DFT results

When the reaction [C6H13S]* + MoCl5 → Cl* + [C6H13S]MoCl4* at a full inhibitor layer of hexanethiol (bound by HexSH → C6H13S* + ½ H2; 5.9 per nm²), less one molecule per cell, on clean Mo(110) surface (1.54 nm² surface unit cell) is calculated with r2SCAN+rVV10 (remark: the reference layer relaxed to a lower form), the reacting Mo-S distance at the transition state (shorter of two) is 3.47 Å, the reacting Mo-S distance at the transition state (longer of two) is 3.58 Å, the reacting Mo-Cl distance at the transition state (shorter of two) is 2.44 Å and the reacting Mo-Cl distance at the transition state (longer of two) is 2.78 Å.